compound & space group & system & theory & remark & result \\
\hline
Cu2HgSiTeS3 & Cm & Mg on Cu's site & r2SCAN with HSE06 band edges & - & charge-state transition level (0/+1) referenced to the VBM 1.20 eV; charge-state transition level (0/+1) under the CBM 0.01 eV \\
barium yttrium gallium telluride (Ba$_2$YGaTe$_5$) & Cmc2$_1$, No. 36 & barium-on-yttrium antisite (Ba$_{\mathrm{Y}}$) & r2SCAN+rVV10 with HSE06 band edges & further charges may be stable & charge-state transition level (-1/0) referenced to the VBM 0.13 eV; charge-state transition level (-1/0) under the CBM 0.95 eV \\
TmMoO$_4$F & C2/m, No. 12 & hydrogen interstitial (H$_{\mathrm{i}}$) & r2SCAN with HSE06 band edges & 4f levels left out & charge-state transition level (0/+1) referenced to the VBM 3.91 eV; charge-state transition level (0/+1) under the CBM 1.31 eV; charge-state transition level (-1/0) referenced to the VBM 4.73 eV; charge-state transition level (-1/0) under the CBM 0.48 eV \\
TiSn2O4 & P42/mbc & Nb on Ti's site & HSE06 hybrid DFT & - & charge-state transition level (0/+1) referenced to the VBM 1.31 eV; charge-state transition level (0/+1) under the CBM 0.64 eV; charge-state transition level (-1/0) referenced to the VBM 1.80 eV; charge-state transition level (-1/0) under the CBM 0.16 eV \\
silver copper aluminum telluride (AgCuAl$_2$Te$_4$) & I-4, No. 82 & nitrogen dopant on a tellurium site (N$_{\mathrm{Te}}$) & HSE06 hybrid DFT & - & charge-state transition level (-1/0) referenced to the VBM 0.08 eV; charge-state transition level (-1/0) under the CBM 2.04 eV \\
SrTiO3 & Imma & Nb on Ti's site & DD-RSH-CAM & By its imaginary polar vibration the perfect crystal would distort at 0 K, and these numbers are for the undistorted form & charge-state transition level (0/+1) referenced to the VBM 4.31 eV; charge-state transition level (0/+1) under the CBM 0.00 eV \\
zincblende MgSe & - & nitrogen dopant on a selenium site (N$_{\mathrm{Se}}$) & HSE06 hybrid DFT & further charges may be stable & charge-state transition level (-1/0) referenced to the VBM 0.74 eV; charge-state transition level (-1/0) under the CBM 2.93 eV \\
ordered Ga$_{0.25}$Al$_{0.75}$N & Cm, No. 8 & magnesium dopant on a gallium site (Mg$_{\mathrm{Ga}}$) & r2SCAN with HSE06 band edges & further charges may be stable & charge-state transition level (-1/0) referenced to the VBM 0.95 eV; charge-state transition level (-1/0) under the CBM 3.94 eV \\
platinum sulfide (PtS) & P4$_2$/m, No. 84 & lithium interstitial (Li$_{\mathrm{i}}$) & HSE06 hybrid DFT & - & charge-state transition level (0/+1) referenced to the VBM 1.21 eV; charge-state transition level (0/+1) under the CBM 0.04 eV \\
zinc-blende Ge$_{0.5}$Si$_{0.5}$ & F-43m, No. 216 & manganese interstitial (Mn$_{\mathrm{i}}$) & r2SCAN with HSE06 band edges & - & charge-state transition level (+1/+2) referenced to the VBM 0.19 eV; charge-state transition level (+1/+2) under the CBM 0.91 eV; charge-state transition level (0/+1) referenced to the VBM 0.70 eV; charge-state transition level (0/+1) under the CBM 0.40 eV \\
Ca3TeO6 & P21/c & N on O's site, site 4e at 0.17 0.18 0.45 & r2SCAN with HSE06 band edges & - & charge-state transition level (0/+1) referenced to the VBM 1.43 eV; charge-state transition level (0/+1) under the CBM 4.03 eV; charge-state transition level (-1/0) referenced to the VBM 2.53 eV; charge-state transition level (-1/0) under the CBM 2.92 eV \\
CdInPSe & R3m, No. 160 & vacant selenium site (Va$_{\mathrm{Se}}$) & HSE06 hybrid DFT & - & charge-state transition level (0/+2) referenced to the VBM 0.86 eV; charge-state transition level (0/+2) under the CBM 0.50 eV \\